5-atom Pt cluster on the Cu(111) surface, lowest-energy flat-lying configuration; r2SCAN+rVV10; shortest Pt-Pt distance within the cluster: 2.56 Å; shortest distance to a surface Cu atom: 2.49 Å; net Bader charge on the cluster: -1.38 e; net Hirshfeld spin moment on the cluster: 0.9 μB; adhesion energy against the free cluster frozen in this shape (positive if bound): 12.48 eV
electron-attachment-induced fragmentation of vapor-phase MoSF$_2$ into MoF$_2$⁻ and neutral S; PBE0-D3(BJ)//ωB97X-D3(BJ) (remark: not checked against measurements; a ground state's spin is unsure); thermochemical threshold energy at 0 K: 3.19 eV
clean W(110) surface, surface W atom (bonded to 10 W, and to N and C of the adsorbate; 0.1 Å above the adsorbate-free surface's top heavy atom) beside reacted Zr(NMe2)4 (split into C8H23N4Zr (on W) and H (on W)), coverage 0.88 × 10¹⁴ cm⁻²; r2SCAN ΔSCF on r2SCAN+rVV10 geometries (remark: its lab check passed, but had no case like this; other products may be lower); core-level W 4f7/2 binding energy (from the Fermi level, calibrated to one measured line): 31.42 eV; core-level W 4f7/2 binding-energy shift (relative to the substrate's own line): 0.03 eV; initial-state part of the W 4f7/2 shift (relative to the substrate's own line): 0.19 eV; final-state (screening) part of the W 4f7/2 shift (relative to the substrate's own line): -0.16 eV
neutral Xe atom interacting with a neutral Hg atom in vacuum, b = 0 trajectory on the lowest electronic state found, as a function of relative translational energy; scalar-relativistic Hartree-Fock (remark: not checked against measurements); distance of closest approach (at 1 eV): 2.891 Å; distance of closest approach (at 3 eV): 2.440 Å; distance of closest approach (at 10 eV): 1.993 Å; distance of closest approach (at 30 eV): 1.647 Å; distance of closest approach (at 100 eV): 1.317 Å; distance of closest approach (at 300 eV): 1.053 Å